First-principles data

rock-salt ZrN was studied in DFT (LDA), where its average DOS within approximately ±0.4 eV of the Fermi level equals 0.319 states/eV per atom.
The Ga_Zn defect (14-fold site) in Zn4NiRh3 (#123) (with 12.5% gallium) was studied in DFT-r2SCAN, where its average DOS within approximately ±0.4 eV of the Fermi level equals 0.503 states/eV per atom.
Within DFT-r2SCAN, the neutral Pd_Ag defect in AgPdV2S4 (#164) (supercell of 32 atoms) is found to have an average DOS within approximately ±0.4 eV of the Fermi level of 0.476 states/eV per atom.
Fe3WSi2 (#123) was studied in DFT-r2SCAN, where its average DOS within approximately ±0.4 eV of the Fermi level equals 0.487 states/eV per atom.
The S_B defect in Rh3YB2 (#191) (1 of 12 replaced) was studied in DFT-PBEsol, where its average DOS within approximately ±0.4 eV of the Fermi level equals 0.359 states/eV per atom.
Within DFT-r2SCAN, the neutral V_Y defect (site 2 of 2) in HfY2CaP4 (#10) (supercell of 32 atoms) is found to have an average DOS within approximately ±0.4 eV of the Fermi level of 0.342 states/eV per atom.
Within DFT-r2SCAN, the Zn_Pt defect (site 1 of 2) in Pt2IrLa3 (#12) (1 of 12 replaced) is found to have an average DOS within approximately ±0.4 eV of the Fermi level of 0.613 states/eV per atom.
N substituting for C in Ta2AlC MAX phase (P63/mmc) (1 in 8) was studied in DFT-r2SCAN, where its average DOS within approximately ±0.4 eV of the Fermi level equals 0.308 states/eV per atom.
Within MGGAC, a neutral Au interstitial in CaPt4Au8 (C2/m) (26-atom cell) is found to have an average DOS within approximately ±0.4 eV of the Fermi level of 0.372 states/eV per atom.
The Ag_V defect in L12 Pd3V (1 of 8 replaced) was studied in DFT-HSE06, where its average DOS within approximately ±0.4 eV of the Fermi level equals 0.659 states/eV per atom, its spin polarization P close to the Fermi level equals 29.62 % and its largest local spin magnetic moment μ_spin equals 2.297 μB.
The Al_Zn defect (site 1 of 2) in Zn6Ag6Sr (#12) (1 of 12 replaced) was studied in DFT-HSE06, where its average DOS within approximately ±0.4 eV of the Fermi level equals 0.275 states/eV per atom.
Ag9Cu3Sn4 (Pm) was studied in optB88-vdW (remark: doubtful), where its average DOS within approximately ±0.4 eV of the Fermi level equals 0.292 states/eV per atom.